DFT results

C6H14S5 [C2], at 3 GPa / rVV10 / hole mass (harmonic mean over directions) 1.364 m_e
RbTiPO5 [Pna21] / PBEsol (remark: doubtful) / hole mass (harmonic mean over directions) 2.136 m_e
Ga7P4As3 [R3m] / r2SCAN / hole mass (harmonic mean over directions) 0.219 m_e
Ba3In2O5Se [P4/mmm] / LDA (remark: doubtful: the gap is so narrow that the bands may be inverted) / hole mass (harmonic mean over directions) 0.617 m_e
RbVN2 [Fd-3m] / r2SCAN (remark: doubtful) / hole mass (harmonic mean over directions) 0.288 m_e
Hg3STe2 [C2], C2 order with 48% unlike pairs / PBEsol (remark: doubtful) / hole mass (harmonic mean over directions) 0.542 m_e
C4H9N [P21/c] / rVV10 (remark: doubtful) / hole mass (harmonic mean over directions) 3.077 m_e
K2CdSiTe4 [I-42m] / LDA (remark: doubtful) / hole mass (harmonic mean over directions) 0.981 m_e
Cu2SiSe3 [Cc], +1.5% biaxial strain in the (100) plane / PBEsol (remark: doubtful: the gap is so narrow that the bands may be inverted) / hole mass (harmonic mean over directions) 0.164 m_e
Bi3SbTe3 [P21/m] / PBEsol (remark: doubtful: the gap is so narrow that the bands may be inverted) / hole mass (harmonic mean over directions) 0.206 m_e
CuMg2GaTe4 [I-42m] / r2SCAN / hole mass (harmonic mean over directions) 0.410 m_e
C4H7I2NS2 [Cc], at 2.5 GPa / r²SCAN+D3(BJ) (remark: doubtful) / hole mass (harmonic mean over directions) 2.308 m_e
CaInI3 [P21/m] / r²SCAN+rVV10 / hole mass (harmonic mean over directions) 0.706 m_e / energy relative to the R3m structure -64.13 meV/atom
NiWO4 [P2/c], at 4 GPa / r2SCAN (remark: doubtful) / hole mass (harmonic mean over directions) 1.677 m_e
C10H14O4Pt [P-1], at 4 GPa / HSE06+D3 (remark: doubtful: two programs disagree under rVV10) / hole mass (harmonic mean over directions) 1.308 m_e
C12H10Cl2HgN2O4 [P-1], -1.5% biaxial strain in the (001) plane / LDA (remark: doubtful) / hole mass (harmonic mean over directions) 2.864 m_e